Computed values

| Compound | Symmetry | Theory | Result |
|---|---|---|---|
| SrAu2SiSe4 | I222 | r2SCAN+rVV10 | c-axis hole effective mass 0.27 m_e; effective mass of holes in the b direction 0.44 m_e; m*h,a 1.9 m_e |
| La5Mg4Al | P4/mmm | DFT-r2SCAN | bulk modulus B 36 GPa |
| PdGeTeO6 | P-31c | r2SCAN shifted to the HSE06 gap | photon energy hν at the 1 per micron onset of direct absorption 3.45 eV; calculated onset energy in excess of the band gap Eg 0.07 eV; photon energy hν at the 10 per micron onset of direct absorption 3.50 eV; direct optical absorption coefficient α at λ = 589 nm 0.00 per μm; maximum theoretical PV efficiency for a 0.5-micrometer-thick absorber (direct absorption only) 1.4 % |
| Ba2HgB2S6 | C2/m | DFT-r2SCAN | B–S nearest-neighbor distance 1.79 angstrom; Hg–S nearest-neighbor distance 2.65 angstrom; Ba–S nearest-neighbor distance 3.22 angstrom |
| La2Cu3Ga | Imm2 | DFT-r2SCAN | intraband plasma frequency 3.25 eV; √⟨v_F²⟩ 3.39 ×10⁵ m/s; λ × ρ0 16.9 ×10⁻¹⁶ Ω m²; min. plasma freq. 2.95 eV; max. plasma freq. 3.78 eV; product of bulk resistivity and mean free path (ρ0λ) along the optimal axis 12.9 ×10⁻¹⁶ Ω m² |
| Hf2Si | I4/mcm | DFT-r2SCAN | mean Hf Bader volume 17.5 Å^3; mean Si Bader volume 20.6 Å^3 |
| Y2ScN3 | P-3m1 | r2SCAN shifted to the HSE06 gap | calculated onset energy in excess of the band gap Eg 0.65 eV; photon energy hν at the 10 per micron onset of direct absorption 1.78 eV; direct optical absorption coefficient α at λ = 589 nm 18 per μm; maximum theoretical PV efficiency for a 0.5-micrometer-thick absorber (direct absorption only) 15.1 % |
| NiPt2S4 | Fd-3m | DFT-r2SCAN | Ni 3d electron count per atom (filled states) 8.8; centroid of the occupied Ni 3d PDOS (E_VBM = 0) -1.69 eV; Pt 5d electron count per atom (filled states) 8.3; centroid of the occupied Pt 5d PDOS (E_VBM = 0) -4.68 eV; S 3p electron count per atom (filled states) 4.5; centroid of the occupied S 3p PDOS (E_VBM = 0) -4.96 eV |
| Cs2LiPuCl6 | Fm-3m | r2SCAN+rVV10 shifted to the HSE06 gap | photon energy hν at the 10 per micron onset of direct absorption 6.19 eV; direct optical absorption coefficient α at λ = 589 nm 0.00 per μm; maximum theoretical PV efficiency for a 0.5-micrometer-thick absorber (direct absorption only) 0.0 % |
| Pb2ZnO2Cl2 | C2/m | DFT-HSE06 | calculated direct gap Eg^dir 3.65 eV; bandgap calculated with spin–orbit coupling (SOC) 3.34 eV; calculated direct band gap with SOC 3.44 eV |
| LaYAgZn | P4mm | DFT-r2SCAN | μ_La 0.09 μB |
| BaMg2AuGe | I4mm | DFT-r2SCAN | Ge 4p electron count per atom (filled states) 4.2; band center ε_4p − EF of occupied Ge states -1.82 eV |
| CsPd2Hg | R-3m | DFT-r2SCAN | ρλ product along the least favorable axis 138 ×10⁻¹⁶ Ω m² |
| CaScPu2O8 | P2 | r2SCAN+U | spontaneous magnetization 0.35 T |
| Y4Ni3Ir | Pmm2 | DFT-r2SCAN | DOS at EF with SOC 0.71 per eV per atom; cohesive energy per atom with spin-orbit coupling (SOC) 5.05 eV/atom |
| Nb2MoRh | P4/mmm | DFT-r2SCAN | bare intraband plasma frequency ħω_p 5.67 eV; minimum Drude plasma frequency over polarization directions 5.49 eV; lowest-energy plasmon 10.50 eV; −ε1/ε2 at 633 nm 0.35; solar absorptance of an opaque sample 34 %; daylight transmission at 10 nm thickness 13 % |